Computed values

PET-MAD-S 1.6 (machine-learned potential) run on Cs₄Hg₂STe₃ (Pm, No. 6) finished: formation energy per atom = -1.0 eV per atom
SCAN run on HfS₅Se₅Ti₄ (P3m1, No. 156), As_S (site 3 of 5), As doping level: 20% finished: DOS within ~0.4 eV of EF = 0.283 states/eV per atom
DFT (PBEsol) run on hexagonal O₃TiZn(112̄0), film thickness 5.1 Å finished: electron affinity = 4.1 eV
SevenNet-l3i5 (machine-learned potential) run on As₃Ga₂In (Imm2, No. 44) finished: formation energy per atom = -0.3 eV per atom
rev-vdW-DF2 run on Nb (Im3̄m, No. 229) (remark: doubtful) finished: DOS within ~0.4 eV of EF = 1.389 states/eV per atom
PBE+D4 run on wurtzite BP (P6₃mc, No. 186), neutral Va_B, calculated in a cell of 36 atoms (remark: doubtful: the moment doesn't fit the electron count, so bands are partly filled on this k-mesh) finished: net spin magnetization integrated over the cell = 0.704 μ_B, maximum atom-resolved spin moment = 0.290 μ_B
TPSS run on HgSr (R3̄m, No. 166) finished: calculated electronic band gap = 0.0 eV
DFT (r2SCAN) run on C40 NbSi₂ (P6₂22, No. 180), Ta_Nb, Ta doping level: 16.7% finished: DOS within ~0.4 eV of EF = 0.300 states/eV per atom
DFT (PBE) run on Ge₄S₂SeTe(010) (Cm, No. 8), film thickness 7.9 Å (remark: doubtful: it includes the strain energy of another functional's geometry) finished: surface energy σ = 0.2 J/m^2
DFT (r2SCAN) run on Ge₂IrNi(100) (Pmn2₁, No. 31), film thickness 5.4 Å (remark: doubtful: it includes the strain energy of another functional's geometry) finished: surface energy σ = 1.7 J/m^2
DFT (PBEsol) run on hexagonal La₂O₃ (P3̄m1, No. 164), N_O (4-fold site), 1/18 substitution finished: lattice parameter along the a axis = 3.911 Å, unit cell dimension c = 6.028 Å, ⟨d⟩ from the doped site to its 4 NNs = 2.400 Å, per-atom volume change ΔV/V0 = 0.213 %
DFT (PBEsol) run on Mo₃S₈W (P6̄m2, No. 187), Re_Mo (site 1 of 2), Re doping level: 11.1% (remark: doubtful) finished: net spin magnetization integrated over the cell = 0.383 μ_B, maximum atom-resolved spin moment = 0.157 μ_B